ZrHfZn (space group #107) by DFT-PBEsol -> Debye characteristic temperature from elastic data 278.1 K
InAl2As3 (space group #31) by PET-OMAD-S (machine-learned potential) -> Debye characteristic temperature from elastic data 303.6 K
Zr3MoPd2Si3 (space group #38) by DFT-PBEsol -> Debye characteristic temperature from elastic data 424.9 K
AlNbO4 (space group #13) by SevenNet-l3i5+D3(BJ) (machine-learned potential) -> Debye characteristic temperature from elastic data 599.8 K
CuCdAlSe3 (space group #8) by DFT-PBEsol -> Debye characteristic temperature from elastic data 245.4 K
ordered HgGa0.5Al0.5 (space group #12) by DFT-HSE06 -> Debye characteristic temperature from elastic data 143.3 K
BaMgTe2 (space group Pnma) by PET-OMAD-S (machine-learned potential) -> Debye characteristic temperature from elastic data 176.2 K
K6OTe2 (space group P-3m1) by DFT-PBEsol -> Debye characteristic temperature from elastic data 202.8 K
Mg2Sc2N2SO (space group #139) by MACE-MPA-0 (machine-learned potential) -> Debye characteristic temperature from elastic data 793.5 K
BaCuTe2 (space group #119) by DFT-r2SCAN -> Debye characteristic temperature from elastic data 191.8 K
LaNi2Ga5 (space group #71) by SevenNet-l3i5 (machine-learned potential) -> Debye characteristic temperature from elastic data 235.0 K
SrZn2P (space group #119) by DFT-PBEsol -> Debye characteristic temperature from elastic data 265.4 K
Zr2Pd2LiAg (space group #38) by DFT-HSE06 -> Debye characteristic temperature from elastic data 315.6 K
MgPbSn4S6 (space group #10) by DFT-r2SCAN -> Debye characteristic temperature from elastic data 279.5 K
ordered Mg0.5Cd0.25Hg0.25Te (space group #82) by HISS+SOC -> Debye characteristic temperature from elastic data 173.4 K
NaTlS (space group #156) by DFT-PBEsol -> Debye characteristic temperature from elastic data 135.2 K